Computed values

formula & system & functional & remark & result \\
\hline
AlN(0001) with 3/4 ML NH2 and 1/4 ML NH3 on the top-layer Al atoms & reaction N-H* + Hf(NO3)4 → N-Hf(NO3)3* + HNO3, 1.00 nm² periodic slab model & r2SCAN+rVV10 & the polar slab has an unscreened field & lower bound on the imaginary frequency of the transition state 380 cm^-1; ZPE(TS) − ZPE(separated reactants) -0.01 eV \\
amorphous In-Ga-Zn-O (In:Ga:Zn = 1:1:2) & O atom (bonded to 1 In, 1 Ga and 2 Zn; 3.10 Å from the defect) at an O vacancy holding one H (charge -1; as H on metal; the missing O was bonded to 3 In and 1 Zn; nearest metals Zn at 1.9 Å, In at 2.2 Å, In at 2.6 Å, In at 3.1 Å and Zn at 3.7 Å) & r2SCAN meta-GGA & such values missed their lab check; a learned potential made the glass; metals trap two of the electrons, and in HSE06 such forms are almost never as stable as charge +1; includes a lasting rearrangement of the glass & ¹⁷O quadrupolar coupling constant C_Q 2.92 MHz; η_Q 0.81 \\
the gas-phase protolysis AlH(CH3)2 + CH3OH → AlH(CH3O)(CH3) + CH4 & - & r2SCAN-D4//ωB97X-D3(BJ) & the same calculation in ωB97M-V missed its lab check on activation energies & enthalpy of the singlet transition state relative to the separated reactants at 298 K -40.7 kJ/mol \\
wurtzite AlN with Mg on 8.33% of the cation sites and Zr on 8.33% of the cation sites & (0001) film at +1% biaxial strain, one quasi-random Al40Mg4Zr4N48 cell & r2SCAN+rVV10 & not checked against measurements & κ_⊥ (static, perpendicular to c, fixed strain) 8.75; static dielectric constant parallel to c at constant strain, ε_∥^S 11.50 \\